Simulation summary

Task: estimate the HISS result for a Si dangling bond (backed by two Si and one Ge, a model of the Pb1 centre) with added S near the interface of SiO2 on Si0.75Ge0.25(001) with the in-plane lattice parameter of the Si0.75Ge0.25 fixed to that of Si (d_int = 1.0 Å (in Si0.75Ge0.25, from interface #1)) (remark: one site in one model; the site was built around H, so may be tight; a lower structure may be missing; the passivant also bonds to other atoms; its rebonding leaves an atom further out short of a bond; its depth differs with its charge; not checked against measurements).
Answer: passivation reaction energy (negative if exothermic) exchanging atoms with orthorhombic S8 (Fermi level at mid-gap of Si0.75Ge0.25) -1.44 eV and passivation reaction energy (negative if exothermic) from H2S, releasing H2 (Fermi level at mid-gap of Si0.75Ge0.25) -0.95 eV

Q: What does HISS give for O vacancy with added S near the amorphous HfO2/amorphous In2O3 interface (2.4 Å deep in a-In2O3, measured from interface 1) (remark: one site in one model; a lower structure may be missing; the passivant doesn't stay bonded at the defect; a nearby site is lower; a lower state of another sort isn't counted; includes a wider rearrangement of the stack; not checked against measurements)?
A: The passivation reaction energy (negative if exothermic) exchanging atoms with orthorhombic S8, Fermi level at mid-gap of amorphous In2O3 is -4.07 eV and the ΔE_rxn for passivation from H2S releasing H2 (exothermic negative), at mid-gap EF of amorphous In2O3 is -3.57 eV.